DFT results

InMe3 adsorbed on bare α-quartz SiO2(0001), closed by siloxane bridges, non-dissociative adsorption, θ = 0.70 nm⁻² | r2SCAN+rVV10 | energy cost of deforming the surface to its adsorbed geometry 0.02 eV | deformation energy of the adsorbate 0.02 eV | interaction energy between the deformed adsorbate and the deformed surface -0.59 eV | dispersion component of the adsorption energy from the nonlocal correlation functional -0.32 eV